Computed values

Compound & Space group & Theory & Result & observed \\
\hline
defect chalcopyrite CdAl2Te4 & I-4 & PBEsol & lattice parameter a 6.139 Å; lattice constant c 11.79 Å; volumetric mass density 5.058 g cm⁻³; average distance from each atom to its closest neighbor 2.661 Å & a = 6.011, c = 12.21 Å (defect chalcopyrite (uncertain), 298 K), density = 5.1 g/cm³ (defect chalcopyrite, structure uncertain) \\
FeAg2Cu & P4/mmm & r2SCAN & atomic volume 15 Å³/atom & - \\